Simulation summary

- gaseous BCl3(AsH3), name: (arsine)trichloroboron: G0W0@ωB97X-D3(BJ)//ωB97X-D3(BJ) (remark: not checked against measurements) binding energy of occupied level 9 (counted from the highest, with levels of like energy grouped) 22.8 eV, binding energy of occupied level 10 (counted from the highest, with levels of like energy grouped) 24.6 eV, binding energy of occupied level 11 (counted from the highest, with levels of like energy grouped) 25.9 eV
- clean Mo(110) surface after addition of 7.2 Cl/nm², recoil ejection of Cl from the surface, PKA: outermost Cl with 3 Cl–Mo bonds to the surface, E$_{PKA}$ = 4.51 eV, direction: outward normal, cell: 0.84 nm², temperature: 0 K, one trajectory: r2SCAN molecular dynamics (remark: the fragment may still share charge with the slab where its flight was stopped) force pulling the Cl back (at 10.47 fs) 1.89 eV/Å, force pulling the Cl back (at 22.95 fs) 1.77 eV/Å, force pulling the Cl back (at 37.62 fs) 1.39 eV/Å, force pulling the Cl back (at 51.96 fs) 0.96 eV/Å, force pulling the Cl back (at 71.99 fs) 0.54 eV/Å, force pulling the Cl back (at 94.9 fs) 0.34 eV/Å
- Ge4SeS3 (P-1), P on Se's site, an ordered alloy: r2SCAN+rVV10 with HSE06 band edges (remark: this method missed its lab check) highest stable charge 0.00 e, lowest stable charge -1 e
- Y substituted at the Ti position in non-crystalline Ti$_{35}$Al$_{15}$N$_{50}$, averaged over sites: PBEsol on r2SCAN geometries (remark: not checked against measurements; a learned potential made the glass; other atoms move most in some hops; some hops end in hardly any well; only 1 site gave a value; sites were chosen for an easy hop of the host's atom) activation energy of the vacancy hop relative to Ti's own (barrier difference less binding) -1.11 eV
- supported Co_5 cluster on bare AlN(10$\bar{1}$0), most favorable adsorption geometry found, cluster unreacted with the surface: r2SCAN+rVV10 (remark: this method missed its lab check; the program warned about an electronic state; the reference is hcp Co, though this method puts fcc lower) energy per atom relative to the bulk metal 1.35 eV
- the reaction SiH3CH3* → CH3* + SiH3* on Si-terminated IrSi(011) (axes b < a < c) precovered with 4.4 PF3 per nm², 1.57 nm² cell: r2SCAN+rVV10//rev-vdW-DF2 (remark: the same calculation in rev-vdW-DF2 missed its lab check on clean surfaces' barriers) activation barrier from the adsorbed reactant 1.66 eV, energy of the transition state relative to the gas-phase reactant 1.36 eV, energy of the transition state less that on the clean surface, both relative to the gas 0.35 eV
- gas-phase dissociative ionization e⁻ + IrCp(vtms)(CO) → IrCp(vtms)⁺ + CO + 2 e⁻, vtms: vinyltrimethylsilane: PBE0-D3(BJ)//ωB97X-D3(BJ) (remark: not checked against measurements) thermochemical threshold energy at 0 K 8.59 eV
- m-HfO$_{2}$(001) on a-SiO$_{2}$, added N atom (bonded to 1 Si at 1.67 Å and 2 Hf at 2.10 Å; 0.3 Å into the monoclinic HfO2 from the interface) at an O vacancy with added N (charge -1; 0.3 Å into the monoclinic HfO2 from the interface) in a stack: r2SCAN ΔSCF on HSE06 geometries (remark: atoms' shifts narrowly missed their lab check; one small model of the interface) core-level N 1s binding energy (from the valence band maximum of monoclinic HfO2, calibrated to one measured line) 393.25 eV
- clean rutile GeO$_{2}$(110) slab, ordered monolayer of the thiol C18H38S (R-SH → RS* + H*, R = octadecyl, H* on a surface anion), grafting density 2.8 molecules/nm², 1 per simulation cell: BEEF-vdW on rev-vdW-DF2 geometries (remark: not checked against measurements; sensitive to the slab's thickness) reaction energy per molecule (from the uncoated surface and the gas, negative if favourable) -2.16 eV
- gas-phase dissociative electron attachment e⁻ + Hf(NMe2)3(SMe) → Hf(NMe2)3 + SMe⁻: B2GP-PLYP-D3(BJ)//ωB97X-D3(BJ) (remark: not checked against measurements) thermochemical threshold energy at 0 K 2.46 eV
- TaI* → Ta* + I* on Si-terminated TaSi$_{2}$(10$\bar{1}$2) with 15.7 Si/nm² preadsorbed, 1.53 nm² surface supercell: harmonic transition-state theory on r2SCAN+rVV10//rev-vdW-DF2 (remark: the same calculation in rev-vdW-DF2 missed its lab check on clean surfaces' barriers; the surface itself rearranges; the layer rearranges into a lower form than its reference; an adsorbed state may be short-lived; counts from the reactant's rearranged layer; the top may be too high, as its layer is in a higher form than the reactant's; the layer is metastable) log10 of the backward rate constant in s⁻¹ (300 °C, per site at unit coverages) 9.6
- bare Ni(111) substrate, ordered monolayer of the sulfonic acid C8H18O3S (R-SO3H → RSO3* + ½ H2, R = octyl), grafting density 4.81 molecules/nm², 1 per simulation cell: optB88-vdW on rev-vdW-DF2 geometries (remark: this kind of calculation missed its lab check; such changes were mostly too negative; noisy by about 0.05 eV) change in work function on coating -0.59 eV
- CH$_{3}$NH$_{2}$/NiAl(100) (Al-terminated): rev-vdW-DF2 shortest bond from adsorbate N to surface Al 2.04 Å, C-H bond length within the adsorbate 1.10 Å, C-N bond length within the adsorbate 1.49 Å, N-H bond length within the adsorbate 1.03 Å
- WO2 adsorbed on Si-terminated tetragonal WSi2(112) precovered with 12.9 O per nm², 1.24 nm² cell: optB88-vdW//rev-vdW-DF2 (remark: the same calculation in rev-vdW-DF2 missed its lab check on clean surfaces; the surface itself rearranges; the layer rearranges into a higher form than its reference, and a lower one may exist; may include a further rebuilding of the surface) adsorption energy (negative if bound) -3.99 eV
- hydroxylated anatase TiO2(001), with 4.7 terminal OH per nm², O atom (bonded to C and Si, and to Ti of the surface; one of 2 alike) of intact adsorbed Si(nPr)(OMe)3, coverage 0.78 per nm²: r2SCAN ΔSCF on r2SCAN+rVV10 geometries (remark: its lab check passed, but had no case like this; the real surface's full reconstruction is left out) core-level O 1s binding energy (from the vacuum level of the adsorbate-free surface, calibrated to one measured line) 537.63 eV, core-level O 1s binding-energy shift (relative to the substrate's own line) 1.98 eV, initial-state part of the O 1s shift (relative to the substrate's own line) 0.61 eV, final-state (screening) part of the O 1s shift (relative to the substrate's own line) 1.37 eV
- amorphous InGaO_x (In/Ga = 2/1), Ga atom (bonded to 5 O; 2.91 Å from the defect) at interstitial H (charge -1; as H on metal; nearest metals Ga at 1.8 Å, In at 1.9 Å, Ga at 2.5 Å, Ga at 2.9 Å and Ga at 3.1 Å): DFT (r2SCAN) (remark: such values missed their lab check; a learned potential made the glass; usually not the lowest form at this charge) quadrupole coupling C_Q of ⁷¹Ga -12.2 MHz, field-gradient asymmetry η 0.52
- missing Ge atom close to the HfO$_{2}$/Ge(001) heterointerface, HfO$_{2}$ on the upper Ge(001) face, interface 1, 7.5 Å into the Ge, site with 4 Ge bonds, E$_{F}$ = E$_{VBM}$(Ge), μ from Ge: hybrid DFT (HSE06) (remark: one site in one model; not converged with the cell's size; not checked against measurements) formation energy (charge -1) 3.18 eV, formation energy (charge -2) 3.41 eV
- adsorbed TiF$_{4}$ on Al-terminated Al$_{3}$Ti(110) carrying 17.9 pre-adsorbed Ti per nm², 1.4 nm² surface supercell: rev-vdW-DF2 (remark: the surface itself rearranges; the program warned about an electronic state; the layer rearranges into a lower form than its reference; it may split as it lands) shortest bond from adsorbate Ti to surface Ti 2.75 Å, shortest bond from adsorbate F to surface Ti 2.05 Å, longest Ti-F bond length within the adsorbate 2.15 Å
- interstitial O near the HfO$_{2}$/GaN(0001) interface, 3.5 Å into a-HfO$_{2}$ from interface 1, Ga-face GaN(0001)/a-HfO$_{2}$, bonded to 3 Hf + 1 O for q = 0, to 4 Hf for q = -2: hybrid DFT (HSE06) (remark: one site in one model; a metastable level; includes a wider rearrangement of the stack; not converged with the cell's size; this method missed its lab check) transition level above valence band of amorphous HfO2 (-1/-2) 1.00 eV, transition level below conduction band of amorphous HfO2 (-1/-2) 4.56 eV
- 4H-silicon carbide, As-Ti pair (As$_{Si}$–Ti$_{Si}$), 4H polytype, charge 0, spin 1/2, on the hexagonal site of Si and the quasi-cubic site of Si, about Cs symmetry, nucleus: C with 3 Si at 1.89 to 1.91 Å and 1 As at 1.94 Å, 4.96 Å from the atom with the most spin: r2SCAN on HSE06 geometries (remark: in a test radical the isotropic part was over 25% off the all-electron value) isotropic ¹³C hyperfine coupling a 18.4 MHz, axial ¹³C hyperfine coupling b (A∥ = a + 2b) 2.36 MHz
- single adatom of Co on Ta(110) with one quarter of its top-layer sites taken by Sb: r2SCAN+rVV10 (remark: the adatom is metastable, as it's lower once it enters or rearranges the surface; the adatom is partly embedded, or the surface buckles under it; functionals disagree on its spin; the added element's arrangement is assumed) distance to the nearest Ta atom (at its lowest site) 2.35 Å, height above the clean surface's outermost atom (at its lowest site) 0.83 Å, Bader charge (at its lowest site) -0.60 e, magnitude of its Hirshfeld spin moment (at its lowest site) 1.37 μB
- ordered Hf$_{0.5}$Zr$_{0.5}$O$_{2}$ (Pc), C-W pair (C$_{O}$–W$_{Hf}$), polar orthorhombic phase, Hf and Zr in alternate (001) planes, charge -1, spin 1/2, on the O site with 1 Hf and 2 Zr at a mean 2.11 Å, about C1 symmetry, nucleus: Zr with 6 O at 2.10 to 2.28 Å and 1 C at 2.15 Å, 3.53 Å from the atom with the most spin: DD-PBE0 on HSE06 geometries net spin on the atom (in its Voronoi cell) -0.007 electrons
- Sb at the coincidence interface between Cu(111) and bcc Ta(110), most compressed Cu site, 0.78 nm² per solute atom, 14:10 surface-cell supercell match, 10.2° in-plane twist, strain of 3.1% and -2.7% applied to Ta: DFT (r2SCAN) (remark: not checked against measurements; an idealized interface, with no sites tried inside the Ta) segregation energy from a substitutional site in bulk Cu (negative if bound) 0.12 eV
- amorphous InGaO_x (In/Ga = 1/2), Ga atom (neighbours O at 1.82, 1.95, 2.05 and 2.18 Å; H at 1.54 Å; nearest metal Ga at 2.74 Å; 1.54 Å from the defect) at an O vacancy holding one H (charge -1; as H on metal; the missing O was bonded to 1 In and 2 Ga; nearest metals Ga at 1.5 Å, In at 1.6 Å, Ga at 2.3 Å, Ga at 3.3 Å and In at 3.4 Å): DFT (r2SCAN) (remark: such values missed their lab check; a learned potential made the glass; metals trap two of the electrons, and in HSE06 such forms are almost never as stable as charge +1) quadrupole coupling C_Q of ⁷¹Ga -33.4 MHz, field-gradient asymmetry η 0.41
- P42/nmc tetragonal Hf$_{0.5}$Zr$_{0.5}$O$_{2}$ containing 12.5% lanthanum and 6.25% tungsten on the metal sites, σ = 0, single SQS configuration, Hf$_{13}$Zr$_{13}$La$_{4}$W$_{2}$O$_{64}$: DFT (PBEsol) (remark: the same calculation in r2SCAN+rVV10 missed its lab check; the tetragonal cell is distorted, and is tetragonal only on average) energy relative to the polar Pca21 phase -34.4 meV per formula unit
- tin replacing one host atom in the outermost plane of the titanium (0001) surface: r2SCAN+rVV10 on rescaled rev-vdW-DF2 geometries (remark: the same calculation in rev-vdW-DF2 missed its lab check on pure metals; magnetic, but relaxed without spin) substitution energy (Sn taken from solid α-Sn, Ti returned to solid Ti) -2.59 eV
- c-BN, Cu on B's site, charge -1, spin 1/2, about Cs symmetry, nucleus: Cu with 4 N at 1.81 to 1.82 Å, part of the defect and with the most spin: PBEsol on HSE06 geometries (remark: transition-metal guests' couplings missed their lab check; the orbital term is left out, and may be large) axial ⁶³Cu hyperfine coupling b (A∥ = a + 2b) -93.6 MHz
- adsorbate-free W(110), Ti atom (in Cl2Ti; bonded to 2 Cl, and to 4 W of the surface) of the adsorbed product of the step TiCl3* → TiCl2* + Cl* (earlier: TiCl4 dissociates at its bond to Cl), surface concentration Γ = 0.88 nm⁻²: PBEsol ΔSCF on r2SCAN+rVV10 geometries (remark: not checked against measurements; the product may have lower forms; less sure for a transition metal in a compound) core-level Ti 2p3/2 binding-energy shift (relative to Ti bonded to 4 Cl in gaseous TiCl4, after adding the adsorbate-free surface's work function) -5.68 eV
- bare Co(0001) substrate, ordered monolayer of the thiol C12H26S (R-SH → RS* + ½ H2, R = dodecyl), grafting density 5.44 molecules/nm², 2 per simulation cell: optB88-vdW on rev-vdW-DF2 geometries (remark: not checked against measurements) reaction energy per molecule (from the uncoated surface and the gas, negative if favourable) -3.03 eV
- diffusion of the pair of substitutional S and a vacancy on Si sites along the Σ5 (310)[001] symmetric tilt grain boundary in fluorite CoSi2: DFT (PBEsol) (remark: not checked against measurements) segregation energy from the same defect in bulk CoSi2 (negative if bound) -2.30 eV
- A-lanthanum oxide, Cr-for-La substitution (Cr$_{La}$), overall spin moment 0 μB when the defect charge is +3, 1 μB when it is +2: r2SCAN + one-dimensional multiphonon theory with HSE06 coupling (remark: the host also self-traps holes; such values missed their lab check badly, and real capture can be far faster) direct multiphonon capture cross-section at 300 K (hole capture at charge +2) 1.7e-18 cm²
- O vacancy in the near-interface region of amorphous HfO$_{2}$ on a single MoS$_{2}$ layer, at a depth of 2.2 Å in amorphous HfO$_{2}$ from interface 2, 3-fold coordinated by Hf: HSE06+D3(BJ) (remark: one site in one model; shallow levels aren't counted; a lower structure may be missing) stable charge across the gap of monolayer MoS2 2 e